Calculated properties

compound  case  functional  remark  result
thermal atomic layer deposition of RuAl on the Al/Ru-terminated RuAl(110) surface with sequential RuH2(PF3)4 and Al(CH3CH(CH2)CH3)3 pulses  doses: 10 Pa for 2 s then 100 Pa for 10 s, with 5 s purges  a mean-field microkinetic model on r2SCAN+rVV10//rev-vdW-DF2 (worse than guessing on published processes)  this model missed its lab check; growth from the precursor alone may be false; the slab's lower magnetic state isn't used; unlimited, CVD-like growth from an endless supply of gas, off the film's composition, with solid AlF3 favoured; the precursor alone deposits more if its residues can form a compound  net growth per cycle (GPC) of Al at 300 °C 0.00 atoms/nm²; net growth per cycle (GPC) of Ru at 300 °C 0.45 atoms/nm²; net growth per cycle (GPC) of Al at 400 °C 0.00 atoms/nm²; net growth per cycle (GPC) of Ru at 400 °C 0.54 atoms/nm²
thermal ALD of CuAl2 on Al/Cu-terminated θ-CuAl2(101) from Cu(P(CH3)3)Cp, then Al(CH3)3  doses: 10 Pa for 2 s then 100 Pa for 10 s, with 5 s purges  a mean-field microkinetic model on rev-vdW-DF2 (worse than guessing on published processes)  this model missed its lab check; the precursor already loosens a ligand as it lands; the model has no sink for the precursor's carbon, so any that stays limits growth; saturation is unsure, as dense layers rebuild the surface; unlimited, CVD-like growth from an endless supply of gas, off the film's composition, with solid C favoured; the amount may depend on the film's assumed reach; the co-reactant alone keeps depositing its own metal  net growth per cycle (GPC) of Al at 400 °C 1200 atoms/nm²; net growth per cycle (GPC) of Cu at 400 °C 39 atoms/nm²